r²SCAN predicts that Si substituting for Al (next to 9 Al and 3 Cr) in Cr5Al8 (R3m) (1 in 16) (remark: doubtful: the cells may be in different spin or electronic states, so their differences needn't come from the stated change) has a substitutional energy of 1.07 eV.